{"compound": "La,Si-codoped polar orthorhombic (Pca2_1) ZrO2 with La on 12.5% and Si on 6.25% of the cation sites and compensating vacancies on 3.12% of the O sites", "system": "stress-free, one quasi-random Zr26La4Si2O62 cell, uniform polarization reversal through the tetragonal structure", "method": "HSE06 on r2SCAN+rVV10 geometries", "remark": "not checked against measurements; the polar phase is strongly distorted; the tetragonal structure is distorted; the reversed state isn't stable", "barrier to reach the tetragonal phase [meV per formula unit]": 8.6}
{"compound": "La,Y-codoped polar orthorhombic (Pca2_1) ZrO2 with La on 6.25% and Y on 6.25% of the cation sites and compensating vacancies on 3.12% of the O sites", "system": "stress-free, one quasi-random Zr28La2Y2O62 cell, uniform polarization reversal through the tetragonal structure", "method": "HSE06 on r2SCAN+rVV10 geometries", "remark": "not checked against measurements; the polar phase is strongly distorted; the tetragonal structure is distorted; the reversed state isn't stable", "barrier to reach the tetragonal phase [meV per formula unit]": 11.5}
{"compound": "Al,Ga-codoped polar orthorhombic (Pca2_1) Hf0.5Zr0.5O2 with Al on 6.25% and Ga on 6.25% of the cation sites and compensating vacancies on 3.12% of the O sites", "system": "stress-free, one quasi-random Hf14Zr14Al2Ga2O62 cell, uniform polarization reversal through the tetragonal structure", "method": "HSE06 on r2SCAN+rVV10 geometries", "remark": "not checked against measurements; the polar phase is strongly distorted; the tetragonal structure is distorted; the reversed state isn't stable", "barrier to reach the tetragonal phase [meV per formula unit]": 13.6}
{"compound": "Sb-substituted polar orthorhombic HfO2 with Sb on 18.8% of cation sites and 4.69% of the O sites vacant to compensate it", "system": "stress-free, one quasi-random Hf26Sb6O61 cell, uniform polarization reversal through the tetragonal structure", "method": "HSE06 on r2SCAN+rVV10 geometries", "remark": "not checked against measurements; the tetragonal structure is distorted; the reversed state isn't stable", "barrier to reach the tetragonal phase [meV per formula unit]": 47.6}
{"compound": "Al,Si-codoped polar orthorhombic (Pca2_1) Hf0.5Zr0.5O2 with Al on 6.25% and Si on 3.12% of the cation sites and compensating vacancies on 1.56% of the O sites", "system": "stress-free, one quasi-random Zr15Hf14Al2SiO63 cell, uniform polarization reversal through the tetragonal structure", "method": "HSE06 on r2SCAN+rVV10 geometries", "remark": "not checked against measurements; the polar phase is strongly distorted; the tetragonal structure is distorted; the reversed state isn't stable", "barrier to reach the tetragonal phase [meV per formula unit]": 11.6}
{"compound": "Nd-substituted polar orthorhombic HfO2 with Nd on 18.8% of cation sites and 4.69% of the O sites vacant to compensate it", "system": "stress-free, one quasi-random Hf26Nd6O61 cell, uniform polarization reversal through the tetragonal structure", "method": "HSE06 on r2SCAN+rVV10 geometries", "remark": "not checked against measurements; the polar phase is strongly distorted; the tetragonal structure is distorted; the reversed state isn't stable", "barrier to reach the tetragonal phase [meV per formula unit]": 31.8}
{"compound": "La,Ti-codoped polar orthorhombic (Pca2_1) ZrO2 with La on 12.5% and Ti on 6.25% of the cation sites and compensating vacancies on 3.12% of the O sites", "system": "stress-free, one quasi-random Zr26La4Ti2O62 cell, uniform polarization reversal through the tetragonal structure", "method": "HSE06 on r2SCAN+rVV10 geometries", "remark": "not checked against measurements; the polar phase is strongly distorted; the tetragonal structure is distorted; the reversed state isn't stable", "barrier to reach the tetragonal phase [meV per formula unit]": 11.4}
{"compound": "Ga-substituted polar orthorhombic Hf0.5Zr0.5O2 with Ga on 6.25% of cation sites and 1.56% of the O sites vacant to compensate it", "system": "(111) film at +2% biaxial strain, one quasi-random Hf15Zr15Ga2O63 cell, uniform polarization reversal through the tetragonal structure", "method": "HSE06 on r2SCAN+rVV10 geometries", "remark": "not checked against measurements; the tetragonal structure is distorted; the reversed state isn't stable", "barrier to reach the tetragonal phase [meV per formula unit]": 21.3}